According to r²SCAN+rVV10, a free-standing (010) film of 6 cation layers cut from polar orthorhombic (Pca21) ZrO2 (polar axis c, with 4 H2O taken up on each face per 27 Å² cell) (remark: not checked against measurements) has a mean bond length in cation layer 1 (counted from the surface, mean of both faces) of 2.141 Å, a mean bond length in cation layer 2 (counted from the surface, mean of both faces) of 2.150 Å and a mean bond length in cation layer 3 (counted from the surface, mean of both faces) of 2.150 Å.